Calculated properties

* OsAl in Pm-3m, #221, gallium replacing osmium (GaOs), rich limits from the elemental reference phases or the onset of spontaneous vacancy formation, neglecting secondary compound phases: PBEsol on r2SCAN geometries (remark: not checked against measurements) solution energy (Os-rich, Ga from bulk Ga) 0.36 eV, solution energy (Al-rich, Ga from bulk Ga) -0.35 eV
* V2AlC in P6_3/mmc, #194, lanthanum replacing aluminum (La_Al): r²SCAN (remark: not checked against measurements; may not be converged with the cell's size) solution energy (against bulk La and bulk Al) 3.78 eV
* Ta3N5 in the amorphous state, one Ar atom, most stable location in one simulation box, center-to-nearest-atom distance in undisturbed glass: 0.55 Å, shortest contact: Ar···N 2.60 Å: r2SCAN+rVV10 (remark: not checked against measurements; a learned potential made the glass; bonds of the glass change; counted from a lower form of the glass) solution energy (from the free gas, negative if bound) 1.53 eV, zero-point correction to the solution energy 0.04 eV
* CoSi in P2_13, #198, B at a vacancy trap on the Si sublattice, B neighbouring 7 Co and 6 Si, vacancy creation included, B from B2H6 precursor giving off H2, Si removed to its elemental phase: r²SCAN (remark: not checked against measurements) solution energy (without zero-point energy) 1.78 eV, solution energy (with zero-point energy) 1.39 eV
* Mo3Al in Pm-3n, #223, lanthanum replacing aluminum (LaAl): r²SCAN (remark: not checked against measurements) solution energy (against bulk La and bulk Al) 5.68 eV
* Ta2AlC in P6_3/mmc, #194, F at a vacancy trap on the Al sublattice, F with 2 Al and 2 Ta neighbors, incl. Al vacancy formation, μ_F from HF with H2 as product, μ_Al from pure Al: RPBE on rescaled r2SCAN geometries (remark: not checked against measurements) solution energy (without zero-point energy) 2.56 eV, solution energy (with zero-point energy from r2SCAN) 2.51 eV
* WSi2 in I4/mmm, #139, gallium replacing tungsten (GaW): optB86b-vdW on r2SCAN geometries (remark: not checked against measurements; may not be converged with the cell's size) solution energy (against bulk Ga and bulk W) 4.23 eV
* an extra Mo atom in amorphous GeSe, charge +2, Fermi level at mid-gap, mean over cells' lowest sites: DD-PBE0 on r2SCAN geometries (remark: not checked against measurements; a learned potential made the glass; an electronic state is unsure) solution energy (against a free Mo atom) -5.18 eV
* Pd2Si in P-62m, #189, C at a vacancy trap on the Si sublattice, most stable of the inequivalent Si sites, C next to 6 Pd, Si vacancy formation counted, C source CH4 → H2, removed Si referenced to pure Si: r²SCAN (remark: not checked against measurements) solution energy (without zero-point energy) 5.58 eV, solution energy (with zero-point energy) 4.97 eV
* TiC in Fm-3m, interstitial He, most stable site, He taken from He gas: r2SCAN+rVV10 on rescaled r2SCAN geometries (remark: not checked against measurements) solution energy (without zero-point energy) 5.02 eV, solution energy (with zero-point energy from r2SCAN) 5.10 eV
* rhodium interstitial in amorphous Si4O5N2, charge q = +1, E_F − E_VBM = E_g/2, mean of the per-cell minimum-energy sites: r2SCAN+rVV10 on r2SCAN geometries (remark: not checked against measurements; a learned potential made the glass) solution energy (against bulk Rh) 2.80 eV, solution energy (against a free Rh atom) -2.98 eV
* TiN in Fm-3m, Cd on Ti's site, rich limits set by the pure elements or spontaneous vacancies, ignoring other compounds: PBEsol on r2SCAN geometries (remark: not checked against measurements) solution energy (Ti-rich, Cd from bulk Cd) 5.29 eV, solution energy (N-rich, Cd from bulk Cd) 2.75 eV
* MoP in P-6m2, #187, interstitial chromium atom (Cr_i): optB86b-vdW on r2SCAN geometries (remark: not checked against measurements) solution energy (against bulk Cr) 4.66 eV
* Ta4N3 in I4/mmm, #139, zinc replacing tantalum (ZnTa), defect rock-salt structure with ordered vacancies, lowest of the crystallographically distinct sites: r²SCAN (remark: not checked against measurements; the ideal crystal is unstable in this method) solution energy (against bulk Zn and bulk Ta) 1.66 eV
* TaB2 in P6/mmm, #191, interstitial carbon atom (C_i), most stable configuration, C chemical potential from CH4 (reactant) and H2 (product): r2SCAN+rVV10 on rescaled r2SCAN geometries (remark: not checked against measurements; the real crystal is probably full of vacancies, unlike this ideal one) solution energy (without zero-point energy) 6.90 eV, solution energy (with zero-point energy from r2SCAN) 6.38 eV
* TiAl3 (titanium trialuminide) in I4/mmm, #139, aluminum-site bismuth, lowest-energy inequivalent site, rich limits bounded by the elemental phases or spontaneous vacancy formation, competing compounds not considered: PBEsol on r2SCAN geometries (remark: not checked against measurements) solution energy (Ti-rich, Bi from bulk Bi) 0.57 eV, solution energy (Al-rich, Bi from bulk Bi) 1.11 eV
* bismuth interstitial in amorphous La2O3, charge q = -1, E_F − E_VBM = E_g/2, mean of the per-cell minimum-energy sites: r²SCAN (remark: not checked against measurements; a learned potential made the glass; the glass settled further in some cells) solution energy (against bulk Bi) 0.80 eV, solution energy (against a free Bi atom) -1.48 eV
* Mo3Si in Pm-3n, Sb on Mo's site: PBEsol on r2SCAN geometries (remark: not checked against measurements) solution energy (against bulk Sb and bulk Mo) 3.43 eV
* Ni3Si in Pm-3m, #221, tin replacing silicon (SnSi), rich limits from the elemental reference phases or the onset of spontaneous vacancy formation, neglecting secondary compound phases: r²SCAN (remark: not checked against measurements) solution energy (Ni-rich, Sn from bulk Sn) -0.14 eV, solution energy (Si-rich, Sn from bulk Sn) 1.60 eV
* zirconium interstitial in amorphous Ta39Al14N47, optimized from starting points in the largest free-volume pockets, avg. over sites: RPBE on r2SCAN geometries (remark: not checked against measurements; a learned potential made the glass) solution energy (against bulk Zr) -0.34 eV
* tungsten interstitial in amorphous SiO2, charge state q = 0, lowest-energy site per supercell, averaged over supercells: r2SCAN+rVV10 on r2SCAN geometries (remark: not checked against measurements; a learned potential made the glass) solution energy (against bulk W) 5.69 eV, solution energy (against a free W atom) -2.67 eV
* TiAlN2 in I4_1/amd, #141, interstitial iridium atom (Ir_i), alloy with an ordered atomic arrangement: optB86b-vdW on r2SCAN geometries (remark: not checked against measurements) solution energy (against bulk Ir) 9.16 eV
* Ti2AlC in P6_3/mmc, #194, N at a vacancy trap on the Ti sublattice, N adjacent to 2 Al and 2 Ti, one Al_Ti antisite formed by Al vacating its own site, E_f(vacancy) included, reference states: N2 gas for N, the pure element for removed Ti: PBEsol on rescaled r2SCAN geometries (remark: not checked against measurements) solution energy (without zero-point energy) 2.94 eV, solution energy (with zero-point energy from r2SCAN) 2.95 eV
* rhodium interstitial in amorphous GeSe, charge state q = 0, lowest-energy site per supercell, averaged over supercells: HSE06 on r2SCAN geometries (remark: not checked against measurements; a learned potential made the glass) solution energy (against a free Rh atom) -5.51 eV
* one Ir interstitial in carbon-doped oxide (SiCOH) with a methyl-to-Si ratio of 1/3, charge state q = 0, lowest-energy site per supercell, averaged over supercells: HSE06 on r2SCAN geometries (remark: not checked against measurements; the glass is a bond-switching model) solution energy (against a free Ir atom) -2.65 eV
* TiSi in Pnma, #62, scandium replacing silicon (ScSi): optB86b-vdW on r2SCAN geometries (remark: not checked against measurements) solution energy (against bulk Sc and bulk Si) 3.31 eV
* IrSi in Pnma, Sb on Si's site: r²SCAN (remark: not checked against measurements) solution energy (against bulk Sb and bulk Si) 1.43 eV
* HfN in Fm-3m, #225, C at a vacancy trap on the N sublattice, C–Hf coordination number 6, E_f(V_N) included, reference states: diamond and elemental N: RPBE on rescaled r2SCAN geometries (remark: not checked against measurements) solution energy (without zero-point energy) 0.55 eV
* ZrSi2 in Cmcm, #63, interstitial cadmium atom (Cd_i): PBEsol on r2SCAN geometries (remark: not checked against measurements; it pushes an atom of Si off its site) solution energy (against bulk Cd) 3.73 eV
* Ni2Al3 in P-3m1, Sb on Ni's site: r²SCAN (remark: not checked against measurements; may not be converged with the cell's size) solution energy (against bulk Sb and bulk Ni) 3.54 eV
* an extra Be atom in amorphous Ru37Ta37N26, relaxed from the largest voids, mean over sites: PBEsol on r2SCAN geometries (remark: not checked against measurements; a learned potential made the glass) solution energy (against bulk Be) -0.37 eV
* amorphous As2Se3, one N2 molecule, at one cell's lowest site, centred 2.76 Å from the nearest atom of the undisturbed glass, closest contact N to Se 3.13 Å: rev-vdW-DF2 on r2SCAN+rVV10 geometries (remark: not checked against measurements; a learned potential made the glass) solution energy (from the free gas, negative if bound) 0.05 eV